Q: What does r²SCAN with HSE06 band edges give for a Sc substitutional on Ga (Sc_{Ga}) in Al₃GaP₄ (space group No. 215) (ordered alloy, at the chemical-potential limit that minimizes the defect formation energy, μ_Sc = -3.39 eV and μ_Ga = -1.05 eV referenced to the elements) (remark: not checked against measurements)?
A: The formation energy with Fermi level at valence band top (charge 0) is 1.61 eV and the formation energy with Fermi level in mid gap is 1.61 eV.

Task: estimate the r2SCAN result for an O atom (bonded to 4 In; 3.61 Å from the defect) at interstitial H (charge -1; as a hydroxyl; nearest metals Ga at 2.5 Å, In at 2.7 Å, In at 2.9 Å, In at 2.9 Å and In at 2.9 Å) in amorphous 10:1:1 indium-gallium-zinc oxide (remark: such values missed their lab check; a learned potential made the glass; metals trap two of the electrons, and in HSE06 such forms are almost never as stable as charge +1).
Answer: quadrupole coupling C_Q of ¹⁷O -2.55 MHz and field-gradient asymmetry η 0.66

Task: estimate the r2SCAN result for the Cu-C pair (Cuᵢ–C_{O}) in α-alumina (space group No. 167) (charge-state-specific ground-state geometry) (remark: not checked against measurements).
Answer: lowest principal value of the elastic dipole (positive if it expands the crystal) (charge -1, Fermi level at the valence band top) 27.0 eV, middle principal value of the elastic dipole (positive if it expands the crystal) (charge -1, Fermi level at the valence band top) 28.8 eV and highest principal value of the elastic dipole (positive if it expands the crystal) (charge -1, Fermi level at the valence band top) 32.5 eV

Task: estimate the RPBE//rev-vdW-DF2 result for H loss from adsorbed N₂H₄ to give NH₂NH* and H* on Mo(321) after preadsorption of 2.4 C5H5 per nm² (1.67 nm² of surface per periodic cell) (remark: the layer has a lower arrangement that the search missed; any barrier to entering the layer is left out).
Answer: energy of the transition state relative to the gas-phase reactant -0.03 eV